Computed values

| compound | space group | system | method | remark | result |
|---|---|---|---|---|---|
| monoclinic (P21/c) ZrO2 with Al on 3.12% of the cation sites and Ta on 3.12% of the cation sites | - | stress-free, one quasi-random Zr30AlTaO64 cell | DFT-r2SCAN | not checked against measurements | energy above the polar orthorhombic phase (Pca2_1) -52.1 meV per formula unit |
| 4H-SiC(0001), with one H on each top Si atom, after adsorbing 1.0 HF per nm² | - | removal of one surface atom as SiF(g), 0.98 nm² cell | rev-vdW-DF2//r²SCAN+rVV10 | not checked against measurements; a rebuilt layer, which a real surface needn't reach; an upper bound; on the hexagonally stacked one of this polytype's two terraces | E$_{removal}$ (easiest site found, any ligands from the surface) 9.35 eV |
| Zr-doped layered hexagonal AlN with charge-compensating cation vacancies (Zr on 12.5%, vacancies on 4.17% of cation sites), layers held flat | - | stress-free, one quasi-random Al40Zr6N48 cell | HSE06 on r²SCAN+rVV10 geometries | this method missed its lab check | calculated band gap (counting any defect levels) 3.33 eV |
| amorphous WO$_3$ with an OH density of 4.1 nm⁻², as a model of native W oxide | - | reaction O-H* + HfCl4 → O-HfCl3* + HCl at a full inhibitor layer of acetic acid (bound by AcOH + OH* → C2H3O2* + H2O; 3.4 per nm²), less one molecule per cell,, 1.46 nm² cell | HSE06-D3(BJ)//r²SCAN+rVV10 | not checked against measurements; one patch of a glass that a learned potential made; other bonds change too | overall energy change of reaction from isolated reactants to isolated products -0.38 eV |
| Pd$_2$Al$_3$ | P-3m1, no. 164 | aluminum self-interstitial (Al$_{i}$), in an open site, not as a dumbbell, lowest such form found | r²SCAN + dilute-defect thermodynamics | not checked against measurements | E$_f$^eff (300 °C, stoichiometric) 0.62 eV; E$_f$^eff (300 °C, 0.2 at.% excess Al) 0.39 eV; E$_f$^eff (300 °C, 0.2 at.% excess Pd) 1.02 eV |
| oxygen interstitial close to the amorphous HfO$_2$/amorphous InGaZnO$_4$ interface | - | 0.5 Å into the amorphous HfO2 from interface 1, bonded to 1 Hf + 1 O + 1 Zn at charge 0, bonded to 1 Hf + 1 In + 1 Zn at charge -2 | DFT-HSE06 | one site in one model; includes a wider rearrangement of the stack; not converged with the cell's size; its depth differs with its charge; this method missed its lab check; includes rebonding | offset ΔQ of the potential energy minima in the configuration coordinate diagram, 0/-2 28.9 amu^½ Å |
| perovskite phase of SrZrO$_3$ | - | (001) film at 0% biaxial strain, space group Pnma, pseudocubic axes a ≤ b | PBEsol on r²SCAN+rVV10 geometries | not checked against measurements | average oxygen Born charge along a -2.82 e; average O Born charge Z* parallel to b -2.80 e; mean Born effective charge Z*$_{cc}$ of O -2.82 e |
| N(CH$_3$)$_2$ adsorbed on Al-terminated γ-TiAl(110) | - | - | optB88-vdW//rev-vdW-DF2 | the same calculation in rev-vdW-DF2 missed its lab check | ΔE$_{form}$ with CH$_4$, NH$_3$ and H$_2$ gases as the energy reference 0.82 eV |
| gas-phase reaction AgCl(SMe2) → AgCl + Me2S | - | - | a collision-limit estimate on ωB97M(2)//PBE0-D3(BJ) | not checked against measurements | maximum possible log10 k∞ at 200 °C, k∞ in s⁻¹ 2.6; maximum possible log10 k∞ at 300 °C, k∞ in s⁻¹ 5.1; maximum possible log10 k∞ at 400 °C, k∞ in s⁻¹ 6.9 |
| amorphous HfO$_2$ substrate with 6.7 OH sites per square nanometer bearing the surface-bound MoOCl$_3$ and Cl fragments of a dissociated MoOCl$_4$ molecule | - | reaction MoOCl3* + H2 → MoHOCl2* + HCl, 1.19 nm² cell | optB88-vdW//r²SCAN+rVV10 | not checked against measurements; a lower path may exist; one patch of a glass that a learned potential made; the precursor's own reaction is doubtful; the reference surface relaxed to a lower form | reaction barrier from the adsorbed state 1.25 eV; transition-state energy relative to the separated reactants 1.21 eV |
| HCl adsorbed on β-Si3N4(0001) with 6.0 Cl and 6.0 NH per nm² | - | coverage 0.67 per nm², intact | rev-vdW-DF2//r²SCAN+rVV10 | not checked against measurements | E$_{slab}$+ads − E$_{slab}$ − E$_{ads}$,free -0.15 eV |
| ZrSi2 | Cmcm | off-center Cl on Zr's site | r²SCAN + defect scattering theory | not checked against measurements; may not be converged with the cell's size | orientationally averaged specific residual resistivity (dilute limit) 91.3 μΩ cm per at.%; dρ_0,a/dc (c → 0) 71.0 μΩ cm per at.%; dilute-limit defect resistivity per at.% for current along b 144 μΩ cm per at.%; dilute-limit defect resistivity per at.% for current along c 58.6 μΩ cm per at.% |
| the gas-phase dissociative ionization e⁻ + SBr → S + Br⁺ + 2 e⁻ | - | - | ωB97M-V//ωB97X-D3(BJ) | not checked against measurements | 0 K thermochemical limit for the reaction 14.21 eV |
| isolated neutral Hf–Au diatomic system | - | lowest electronic state found, relative to the separate atoms | scalar-relativistic r²SCAN | not checked against measurements; lacks spin-orbit coupling, which matters here | pair interaction energy at an interatomic distance of 1.1 Å 183.1 eV; pair interaction energy at an interatomic distance of 1.2 Å 114.4 eV; pair interaction energy at an interatomic distance of 1.3 Å 71.97 eV; pair interaction energy at an interatomic distance of 1.4 Å 45.11 eV; pair interaction energy at an interatomic distance of 1.5 Å 27.97 eV; pair interaction energy at an interatomic distance of 1.6 Å 16.95 eV |
| HCl-covered rutile SnO$_2$(110) (1.6 HCl/nm², initially bare) | - | removal of one surface atom as H2O(g), 1.29 nm² cell | r²SCAN+rVV10 | not checked against measurements; an upper bound; sensitive to the slab's thickness | E$_{removal}$ (easiest site found, any ligands from the surface) 4.99 eV |
| amorphous In-Zn mixed oxide with a molar In-to-Zn ratio of 2:1 | - | O atom (bonded to 3 In and 1 Zn; 2.82 Å from the defect) at an O vacancy (charge +2; the missing O was bonded to 3 In; nearest metals In at 2.2 Å, In at 2.4 Å, In at 2.6 Å, In at 3.2 Å and Zn at 3.3 Å) | DFT-r2SCAN | not checked against measurements; a learned potential made the glass; without the cell's charged background, about 0.2 eV higher per unit of positive charge; with the core hole its sign may differ | O 1s binding energy shift in the initial-state approximation, relative to the O mean in the pristine film 0.97 eV; initial-state contribution to the O 1s binding energy shift, referenced to the same atom with no defect present 0.37 eV |